DFT results

Crystal, Space group, System, Method, Remark, Surface formation energy [J m⁻²]
TaTiC2(110) surface, "P4/mmm, No. 123", t_film = 10.9 Å, PBE, doubtful: it includes the strain energy of another functional's geometry, 1.50